PBE gives the point defect Br_Se (next to 2 As and 4 Sb) in AsSbSeTe2 (C2) (1/6 substitution) a density of states within about 0.4 eV of the Fermi level of 0.483 states/eV per atom.
LDA gives Fe3Co (R-3m) a density of states within about 0.4 eV of the Fermi level of 1.134 states/eV per atom, a spin polarisation near the Fermi level of -5.34 % and a largest spin moment on one atom of 2.173 μB.
PBE predicts that the point defect Cl_S in pyrite-type osmium disulfide (1/32 substitution) (remark: doubtful: the average over energy may be far from the value at the Fermi level itself, and can even change the other way) has a density of states within about 0.4 eV of the Fermi level of 0.056 states/eV per atom.
AM05 gives Ti4Pt12Si15Ge (Cm) a density of states within about 0.4 eV of the Fermi level of 0.499 states/eV per atom.
PBE gives NbV (Pm-3m) a density of states within about 0.4 eV of the Fermi level of 1.614 states/eV per atom, a highest zone-centre vibration of the computed cell of 235.2 cm⁻¹, a Drude plasma energy (mean over directions) of 8.454 eV and a resistivity times mean free path, ρλ (mean over directions) of 3.597 10⁻¹⁶ Ω m².
SCAN predicts that TaNb4VN6 (P-6) has a density of states within about 0.4 eV of the Fermi level of 0.195 states/eV per atom and an energy of mixing from Ta5VN6 and Nb5VN6 in the P-6 structure of 3.096 meV/atom.
PBEsol predicts that a neutral Zn-on-Ti antisite in TiZnGa2 (P4/mmm) (32-atom cell) has a density of states within about 0.4 eV of the Fermi level of 0.396 states/eV per atom.
r2SCAN+D3(BJ)-ATM gives YAgMg (P31m) a density of states within about 0.4 eV of the Fermi level of 0.809 states/eV per atom.
LDA predicts that the point defect B_N (site 1 of 3) in Zr6CN3 (R3) (1/9 substitution) has a density of states within about 0.4 eV of the Fermi level of 0.588 states/eV per atom.
PBEsol gives the point defect B_N (site 1 of 6) in ordered Hf0.5Zr0.5N (Pm) (1/12 substitution) a density of states within about 0.4 eV of the Fermi level of 0.294 states/eV per atom.
r2SCAN gives omega-phase titanium a density of states within about 0.4 eV of the Fermi level of 0.996 states/eV per atom.
PBEsol gives Ba2SrNb3O9 (P-3m1) a density of states within about 0.4 eV of the Fermi level of 0.239 states/eV per atom and an energy of mixing from SrNbO3 and BaNbO3 in the Pm-3m structure of 1.665 meV/atom.